Formula & System & Theory & Remark & Formation energy (q = -1) [eV] \\
\hline
H_i near the SiO2/Al0.25Ga0.75N interfaces (polar faces of Al0.25Ga0.75N) & 2.4 Å into the amorphous SiO2 from interface 1, the metal face, (0001), of Al0.25Ga0.75N against SiO2, bonded to 1 O at charge +1, bonded to 1 Al + 1 Si at charge -1, Fermi level at the VBM of Al0.25Ga0.75N, against H2 molecules & r2SCAN & one site in one model; its depth differs with its charge; not checked against measurements & 2.38 \\